HSE06 run on 2H-SiGe finished: theoretical E_g = 1.00 eV; vs expt.: Si0.5Ge0.5 (alloy, amorphous): optical gap = 1.45 eV (film, hydrogenated a-Si,Ge:H, about 50 at.% Ge, glow discharge, Tauc plot)
TPSS run on rhombohedral Ti₃V₂N₅ in R-3m finished: theoretical E_g = 0.00 eV